{"compound": "cuprite Cu2O", "system": "sodium-zinc pair (NaCu–ZnCu), charge-state-specific ground-state geometry", "method": "DFT-HSE06", "remark": "not checked against measurements", "lowest principal value of the elastic dipole (positive if it expands the crystal) (charge +1, Fermi level at the valence band top) [eV]": 6.2, "middle principal value of the elastic dipole (positive if it expands the crystal) (charge +1, Fermi level at the valence band top) [eV]": 7.1, "highest principal value of the elastic dipole (positive if it expands the crystal) (charge +1, Fermi level at the valence band top) [eV]": 9.1}